First-principles data

Task: estimate the r2SCAN result for the (010) surface of YPtAl (space group Pnma) (8.7 Å film).
Answer: average DOS within approximately ±0.2 eV of the Fermi level 0.542 states/eV per atom